Simulation summary

Task: estimate the r²SCAN result for MnNiSn (#194).
Answer: DOS near E_F (about ±0.2 eV) 0.561 states/eV per atom, spin polarization ratio near the Fermi energy -52.11 % and maximum local spin moment 3.924 μ_B

Q: What does r2SCAN+rVV10 give for the (10-10) face of Ni2Zn2Ge (#164) (3.4 Å film)?
A: The DOS near E_F (about ±0.2 eV) is 0.546 states/eV per atom.

Q: What does r²SCAN give for the (100) surface of SrPd2Bi (Pna21) (11.6 Å film)?
A: The DOS near E_F (about ±0.2 eV) is 0.300 states/eV per atom.

Q: What does HISS give for a (11-20)-cut slab of Pt2ZnGe2 (about 9 Å thick (on the ordered crystal's own axes), with Ni for the outermost Pt)?
A: The DOS near E_F (about ±0.2 eV) is 0.240 states/eV per atom.

Task: estimate the GGA-PBEsol result for the (110) surface of AuCu4 (I4/mmm) (3.8 Å film).
Answer: DOS near E_F (about ±0.2 eV) 0.373 states/eV per atom

Task: estimate the DFT-LDA result for the (010) face of ZrMoN2 (#62) (6.1 Å film).
Answer: DOS near E_F (about ±0.2 eV) 0.496 states/eV per atom

Q: What does r²SCAN give for the (010) face of IrPdSi2 (#11) (8.8 Å film)?
A: The DOS near E_F (about ±0.2 eV) is 0.428 states/eV per atom.

Q: What does r²SCAN give for the (010) face of BaZnInGa2 (#44) (11.3 Å film) (remark: doubtful)?
A: The DOS near E_F (about ±0.2 eV) is 0.465 states/eV per atom.

Task: estimate the AM05 result for the (001) face of Pd2AsSe (#14) (11.4 Å film).
Answer: DOS near E_F (about ±0.2 eV) 0.476 states/eV per atom

Task: estimate the r²SCAN result for the (110) face of ZrRuFeSn (#216) (4.4 Å film).
Answer: DOS near E_F (about ±0.2 eV) 0.901 states/eV per atom, spin polarization ratio near the Fermi energy -33.32 % and maximum local spin moment 2.545 μ_B

Q: What does r²SCAN give for the (100) surface of Fe3Al2B2 (Cmmm) (5.8 Å film)?
A: The DOS near E_F (about ±0.2 eV) is 0.439 states/eV per atom, the spin polarization ratio near the Fermi energy is -29.86 % and the maximum local spin moment is 2.915 μ_B.

Task: estimate the r2SCAN+rVV10 result for the (100) face of FePd8 (#139) (8.2 Å film).
Answer: DOS near E_F (about ±0.2 eV) 0.903 states/eV per atom, spin polarization ratio near the Fermi energy -50.72 % and maximum local spin moment 3.634 μ_B

Q: What does r2SCAN-L give for a 2D sheet of Nb2WS6 (#12) (2 layers) (remark: doubtful)?
A: The DOS near E_F (about ±0.2 eV) is 0.344 states/eV per atom.

Task: estimate the rVV10 result for the (11-20) face of InSn (#187) (4.9 Å film) (remark: doubtful).
Answer: DOS near E_F (about ±0.2 eV) 0.654 states/eV per atom

Q: What does GGA-PBEsol give for the (10-10) face of AuCrTe2 (#166) (6.8 Å film)?
A: The DOS near E_F (about ±0.2 eV) is 0.424 states/eV per atom, the spin polarization ratio near the Fermi energy is 52.42 % and the maximum local spin moment is 3.503 μ_B.

Task: estimate the r2SCAN+SOC result for the (100) surface of Ta2WTiC4 (I-4m2) (6.6 Å film).
Answer: DOS near E_F (about ±0.2 eV) 0.394 states/eV per atom

Task: estimate the HISS+SOC result for a (110)-cut slab of Zr4NbPd3 (about 7 Å thick).
Answer: DOS near E_F (about ±0.2 eV) 0.914 states/eV per atom

Task: estimate the HSE result for the (100) face of RuNi4Al5 (#12) (11.8 Å film).
Answer: DOS near E_F (about ±0.2 eV) 0.281 states/eV per atom

Q: What does DFT-LDA give for the (001) surface of Ti2ZnN (Cmcm) (8.3 Å film)?
A: The DOS near E_F (about ±0.2 eV) is 0.726 states/eV per atom.

Q: What does GGA-PBEsol give for a (001)-cut slab of ordered Sc0.6Ga0.4N (about 8 Å thick ({110} on the underlying cubic axes), with As for the outermost N)?
A: The DOS near E_F (about ±0.2 eV) is 0.239 states/eV per atom.

Q: What does GGA-PBEsol give for the (11-20) face of TiNbAlN (#187) (4.5 Å film)?
A: The DOS near E_F (about ±0.2 eV) is 0.727 states/eV per atom.

Task: estimate the GGA-PBEsol result for the (110) surface of Pd5Au4Bi (P4/mmm) (7.1 Å film).
Answer: DOS near E_F (about ±0.2 eV) 0.648 states/eV per atom

Task: estimate the r2SCAN+rVV10 result for the (10-11) face of Ta7Cr6 (#166) (12.6 Å film).
Answer: DOS near E_F (about ±0.2 eV) 0.924 states/eV per atom

Q: What does HSE give for the (110) face of TiNb4Mo5 (#123) (9.0 Å film)?
A: The DOS near E_F (about ±0.2 eV) is 0.770 states/eV per atom.

Q: What does vdW-DF3-opt1 give for Nb5W4 (#139)?
A: The DOS near E_F (about ±0.2 eV) is 0.754 states/eV per atom.

Q: What does r²SCAN give for the (10-11) face of Pd3S2 (#155) (8.7 Å film)?
A: The DOS near E_F (about ±0.2 eV) is 0.445 states/eV per atom.

Q: What does optB86b-vdW give for Au2GaSb (#122)?
A: The DOS near E_F (about ±0.2 eV) is 0.398 states/eV per atom.

Q: What does BEEF-vdW give for a (010)-cut slab of TiPd (about 11 Å thick (on the ordered crystal's own axes))?
A: The DOS near E_F (about ±0.2 eV) is 1.417 states/eV per atom.

Task: estimate the GGA-PBEsol result for Zr3Ti3GeSi2 (#189).
Answer: DOS near E_F (about ±0.2 eV) 0.675 states/eV per atom, G_VRH 87.27 GPa, polycrystalline Young's modulus (Hill) 218.1 GPa, elastic tensor component C11 263.6 GPa, elastic tensor component C12 78.82 GPa and elastic tensor component C13 106.3 GPa

Task: estimate the r2SCAN+rVV10 result for the (001) face of NiCu8 (#139) (5.3 Å film) (remark: doubtful).
Answer: DOS near E_F (about ±0.2 eV) 0.403 states/eV per atom

Task: estimate the r2SCAN+rVV10 result for the (100) surface of Rh3Sn4 (C2/m) (12.5 Å film).
Answer: DOS near E_F (about ±0.2 eV) 0.447 states/eV per atom

Task: estimate the BLYP result for a (001)-cut slab of CoNi2Al2 (about 7 Å thick (on the ordered crystal's own axes), with Pt for the outermost Ni).
Answer: DOS near E_F (about ±0.2 eV) 0.342 states/eV per atom